Calculations on Ba3Si2As4 (C2/c) with HSE06 hybrid DFT yield a theoretical minimum vertical gap between the valence and conduction bands of 0.83 eV and a theoretical band gap with SOC of 0.67 eV.
With r2SCAN meta-GGA, we obtain for K4V2O5S2 (C2/m) a K 3p electron count per atom (filled states) of 6.0, a centroid of the occupied K 3p PDOS (E_VBM = 0) of -12.72 eV, a V 3d electron count per atom (filled states) of 3.1, a centroid of the occupied V 3d PDOS (E_VBM = 0) of -3.67 eV, an O 2p electron count per atom (filled states) of 4.8 and a centroid of the occupied O 2p PDOS (E_VBM = 0) of -3.12 eV.
Calculations on AgCuSe (Cmcm) with r2SCAN meta-GGA yield a first-neighbor distance r(Cu–Se) of 2.38 Å and a first-neighbor distance r(Ag–Se) of 2.56 Å.
With r2SCAN meta-GGA, we obtain for TaNi15Cu4 (P4/mmm) a first-neighbor distance r(Ni–Cu) of 2.46 Å, a shortest Ni–Ni bond length of 2.46 Å and a first-neighbor distance r(Ta–Ni) of 2.51 Å.